Task: estimate the RPBE ΔSCF on r²SCAN+rVV10 geometries result for an O atom (bonded to C; O-C 1.13 Å) of intact adsorbed Mo(CO)6 on O-covered Mo(110) (0.50 ML, threefold sites, 2×1) (surface coverage 0.89 nm⁻²) (remark: not checked against measurements; at best metastable, as a reacted form is lower).
Answer: O 1s binding energy plus the adsorbate-free surface's work function, minus the 1s binding energy of O bonded to C in gaseous hexacarbonylmolybdenum -1.66 eV

Task: estimate the HSE06 ΔSCF result for an O atom (bonded to 2 Si at 1.63 to 1.65 Å with an angle of 132°; 3.3 Å from the defect's centre; 1.8 Å into the amorphous SiO2 from the interface) at an O vacancy (charge 0; 0.3 Å into the Si0.75Ge0.25 from the interface) in a stack of SiO2 on Si0.75Ge0.25(001) strained to Si (remark: atoms' shifts narrowly missed their lab check; one small model of the interface; the alloy is an ordered stand-in).
Answer: O 1s core-level shift relative to the same atom in the defect-free structure 0.03 eV

Task: estimate the HSE06 ΔSCF result for an O atom (bonded to 1 Al at 1.77 Å and 1 Ga at 1.80 Å with an angle of 116°; 1.8 Å from the defect's centre; 0.1 Å into the amorphous Al2O3 from the interface) at a Ga dangling bond (backed by two As and one O) (charge +1; 0.9 Å into the In0.5Ga0.5As from the interface) in a stack of Al2O3/cation-terminated In0.5Ga0.5As(001) (remark: atoms' shifts narrowly missed their lab check; one small model of the interface; the alloy is an ordered stand-in).
Answer: O 1s core-level shift relative to the same atom in the defect-free structure 0.77 eV

Task: estimate the r²SCAN ΔSCF result for an O atom (of a hydroxyl; neighbours Zn at 2.03 Å (which has 4 O), Zn at 2.05 Å (5 O), In at 2.26 Å (5 O); H at 0.979 Å; 0.98 Å from the defect) at interstitial H (charge +1; as a hydroxyl; nearest metals Zn at 2.3 Å, Zn at 2.4 Å, Zn at 2.4 Å, In at 2.5 Å and Ga at 3.0 Å) in amorphous 4:2:3 indium-gallium-zinc oxide (remark: a learned potential made the glass; without the cell's charged background, about 0.2 eV higher per unit of positive charge).
Answer: O 1s BE shift vs. mean O BE of the defect-free film 1.59 eV

Q: What does LAK ΔSCF on r²SCAN geometries give for an O atom (of a hydroxyl; neighbours In at 2.10 Å (which has 6 O), In at 2.13 Å (5 O); H at 0.977 Å; 0.98 Å from the defect) at an O vacancy holding two H (charge +2; as one H on metal and a hydroxyl; the missing O was bonded to 3 Zn; nearest metals Zn at 1.8 Å, Zn at 2.2 Å, Zn at 2.5 Å, Zn at 3.2 Å and In at 3.7 Å) in amorphous InGaZnO4 (cooled at 270 K/ps) (remark: a learned potential made the glass; without the cell's charged background, about 0.2 eV higher per unit of positive charge)?
A: The O 1s BE shift vs. mean O BE of the defect-free film is 1.62 eV.

Task: estimate the LAK ΔSCF on r²SCAN geometries result for an O atom (of a hydroxyl; neighbours Zn at 2.01 Å (which has 5 O), Zn at 2.05 Å (4 O), Zn at 2.12 Å (5 O); H at 0.976 Å; 0.98 Å from the defect) at an O vacancy holding two H (charge +2; as one H on metal and a hydroxyl; the missing O was bonded to 4 Zn; nearest metals Zn at 2.0 Å, Zn at 2.3 Å, Zn at 2.3 Å, Zn at 2.3 Å and Zn at 3.5 Å) in amorphous 1:1:4 indium-gallium-zinc oxide (remark: a learned potential made the glass; without the cell's charged background, about 0.2 eV higher per unit of positive charge).
Answer: O 1s BE shift vs. mean O BE of the defect-free film 1.82 eV

Task: estimate the PBEsol ΔSCF on HSE06 geometries result for an O atom (bonded to 1 H at 1.04 Å and 2 Si at 1.73 Å; bonded to the added H; 4.2 Å into the amorphous SiO2 from the interface) at interstitial H (charge +1; 4.7 Å into the amorphous SiO2 from the interface) in a stack of SiO2 on Si(001) under 1.5% biaxial tension (remark: atoms' shifts narrowly missed their lab check; one small model of the interface).
Answer: O 1s core-level shift relative to the same atom in the defect-free structure 2.98 eV, initial-state O 1s binding energy shift relative to the same atom in the defect-free structure 2.99 eV and screening part of the defect-induced O 1s core-level shift (same atom, with vs. without the defect) -0.01 eV

Task: estimate the r²SCAN ΔSCF on r²SCAN+rVV10 geometries result for an O atom (bonded to C, and to Ru of the surface) of intact adsorbed tBuCOOH on clean Ru(0001) surface (surface coverage 0.99 nm⁻²) (remark: not checked against measurements).
Answer: core-level O 1s binding-energy shift (relative to O bonded to C in gaseous tBuCOOH, after adding the adsorbate-free surface's work function) -0.59 eV, initial-state part of the O 1s shift (relative to O bonded to C in gaseous tBuCOOH, after adding the adsorbate-free surface's work function) 2.25 eV and final-state (screening) part of the O 1s shift (relative to O bonded to C in gaseous tBuCOOH, after adding the adsorbate-free surface's work function) -2.84 eV

Q: What does PBEsol ΔSCF on HSE06 geometries give for an O atom (bonded to 1 H at 1.00 Å, 1 Sn at 1.97 Å and 1 Zn at 2.03 Å; bonded to the added H and Sn; 0.6 Å into the amorphous InGaZnO4 from the interface) at Sn on Ga's site with added H (charge +2; 0.5 Å into the amorphous InGaZnO4 from the interface) in a stack of a-Al2O3/a-InGaZnO4 stack (remark: atoms' shifts narrowly missed their lab check; one small model of the interface; includes a wider rearrangement of the stack; atoms move off their sites)?
A: The ΔEB(O 1s) referenced to the average line position inside the a-InGaZnO4 layer without the defect is 1.48 eV, the initial-state part of ΔEB(O 1s) w.r.t. the mean EB of interior sites in amorphous InGaZnO4 with the defect absent is 0.58 eV and the O 1s CLS, screening part (ref. mean line inside defect-free a-InGaZnO4) is 0.90 eV.

Task: estimate the PBEsol ΔSCF on r²SCAN geometries result for C on Al's site next to a vacancy of Al in α-Al2O3 (R-3c) (charge -2, atom: O with 1 C at 1.29 Å and 2 Al at 1.97 to 2.01 Å, 1.3 Å from the defect) (remark: such values missed their lab check).
Answer: ΔBE(O 1s) vs. defect-free bulk 1.92 eV

Q: What does r²SCAN ΔSCF on HSE06 geometries give for an O atom (bonded to 2 Si at 1.64 Å with an angle of 147°; 1.6 Å from the defect's centre; at the Si0.75Ge0.25/SiO2 interface at the channel's lower face) at a Si dangling bond (backed by two Ge and one O) (charge 0; spin moment 1 μB; 0.4 Å into the Si0.75Ge0.25 from the Si0.75Ge0.25/SiO2 interface at the channel's lower face) in a stack of HfO2/SiO2/Si0.75Ge0.25(001) (channel strained to Si) (remark: atoms' shifts narrowly missed their lab check; one small model of the interface; the alloy is an ordered stand-in; the mean of any spin-split line)?
A: The O 1s core-level shift relative to the mean binding energy inside the defect-free amorphous SiO2 on the channel's upper face is -1.29 eV.

Task: estimate the HSE06 ΔSCF on r²SCAN geometries result for an O atom (neighbours Zn at 1.91 Å (which has 3 O), Ga at 2.00 Å (5 O), In at 2.20 Å (7 O), In at 2.55 Å (5 O); 2.71 Å from the defect) at an O vacancy holding one H (charge -1; as H on metal; the missing O was bonded to 3 In; nearest metals In at 1.9 Å, In at 2.2 Å, In at 2.4 Å, In at 2.5 Å and Ga at 3.6 Å) in amorphous 5:1:6 indium-gallium-zinc oxide (remark: not checked against measurements; a learned potential made the glass; it may ionize in a larger cell; metals trap two of the electrons, and in HSE06 such forms are almost never as stable as charge +1; includes a lasting rearrangement of the glass; without the cell's charged background, about 0.2 eV higher per unit of positive charge).
Answer: O 1s BE shift vs. mean O BE of the defect-free film 0.09 eV

Task: estimate the PBEsol ΔSCF on r²SCAN geometries result for Hg_{Sn} in rutile SnO2 (P42/mnm) (charge -2, atom: O with 2 Sn at 1.97 to 1.98 Å and 1 Hg at 2.29 Å, 2.3 Å from the defect) (remark: such values missed their lab check).
Answer: ΔBE(O 1s) vs. defect-free bulk -1.53 eV

Task: estimate the PBEsol ΔSCF on r²SCAN+rVV10 geometries result for an O atom (bonded to C, and to Si of the surface) of intact adsorbed acetone on bare Si(100), with buckled dimers (p(2×2)) (coverage 0.85 per nm²) (remark: not checked against measurements).
Answer: core-level O 1s binding-energy shift (relative to O bonded to C in gaseous acetone) -1.86 eV

Task: estimate the PBEsol ΔSCF on r²SCAN+rVV10 geometries result for an O atom (in CO; bonded to C) of reacted Co(CO)3(NO) (split into C2CoNO3 (on Al and Ru) and CO (on Ru)) on bare, unpassivated (110) RuAl (surface coverage 1.00 nm⁻²) (remark: not checked against measurements; other products may be lower).
Answer: BE(O 1s) + Φ(adsorbate-free surface) − BE(O 1s, O bonded to C in Co(CO)3(NO) gas) -3.50 eV

Q: What does PBEsol ΔSCF on r²SCAN geometries give for the (Zr_{Si} + C_{O}) complex in α-quartz SiO2 (charge +2, atom: O with 1 C at 1.27 Å and 1 Si at 1.73 Å, 1.3 Å from the defect) (remark: such values missed their lab check; less sure, as charge may have moved towards the hole)?
A: The ΔBE(O 1s) vs. defect-free bulk is 3.39 eV.